## TaNbWMo (space group P4mm)
MACE-MPA-0 (machine-learned potential) results
minimum optical phonon frequency ω$_{min}$ at the Γ point (imaginary modes negative): 120.9 cm^-1

## V5Cu (space group C2/m), Fe substituting for Cu, 1 in 4
r2SCAN meta-GGA results
electronic DOS in a window of about ±0.4 eV centered on the Fermi energy: 1.138 states/eV per atom

## MgB$_{4}$ (space group Pnma), Y incorporated on the Mg sublattice, substituted fraction x = 1/8
r2SCAN meta-GGA results
substitution energy: -0.59 eV

## Na$_{2}$LiCa$_{6}$N$_{3}$Te$_{3}$ (space group C2/m)
PET-OMAD-S+D3(BJ) (machine-learned potential) results
volume per atom: 19.9 Å3/atom

## MgTl$_{2}$SnS$_{4}$ (space group I$\bar{4}$2m), Sb incorporated on the Sn sublattice, substituted fraction x = 1/4
DFT-LDA results
remark: doubtful: the moment doesn't fit the electron count, so bands are partly filled on this k-mesh
total magnetization of the cell: 0.814 μ_B
largest atomic spin magnetic moment: 0.145 μ_B

## LaAu$_{4}$Ag$_{2}$ (space group I4/mmm)
HSE06 hybrid DFT results
electronic DOS in a window of about ±0.4 eV centered on the Fermi energy: 0.399 states/eV per atom
Hill-averaged shear modulus G$_{H}$: 25.39 GPa
isotropic Young's modulus in the Voigt–Reuss–Hill (VRH) scheme: 70.16 GPa
elastic tensor component C$_{11}$: 129.1 GPa
elastic tensor component C$_{12}$: 90.86 GPa
elastic tensor component C$_{13}$: 70.88 GPa

## HfWTi$_{3}$C$_{5}$ (space group R3m), neutral Ti-on-W antisite, 40-atom cell, μ$_{i}$ = μ$_{i}$(pure element)
TM results
remark: doubtful: it includes the strain energy of another functional's geometry
formation energy E$_{f}$: -2.09 eV

## K$_{2}$Pd$_{3}$Se$_{4}$(110) slab (space group Fmmm), 5.5 Å thick
HISS results
theoretical E$_{g}$ (direct): 0.472 eV

## VAlO$_{3}$(100) slab (space group P2$_{1}$/m), 4.9 Å thick
r2SCAN meta-GGA results
remark: not the ground state
ionisation energy: 4.75 eV

## Al$_{2}$S$_{3}$ (space group R$\bar{3}$)
AM05 results
theoretical maximum bandgap in the neighbourhood of the Fermi energy: 2.231 eV
theoretical highest occupied to lowest unoccupied eigenvalue gap: 2.231 eV
observed: Al2S3 (P61): band gap 4.1 eV

## NbVMn$_{2}$, film, in (110) orientation,, thickness of about 10 Å, with substitution of the outermost Mn by Co
r2SCAN meta-GGA results
electronic DOS in a window of about ±0.2 eV centered on the Fermi energy: 0.571 states/eV per atom

## GaAl$_{7}$P$_{3}$As$_{5}$ (space group Pm), Cd incorporated on the Al sublattice (site 6 of 7), substituted fraction x = 1/14
HLE17 results
theoretical maximum bandgap in the neighbourhood of the Fermi energy: 1.998 eV
theoretical highest occupied to lowest unoccupied eigenvalue gap: 0.000 eV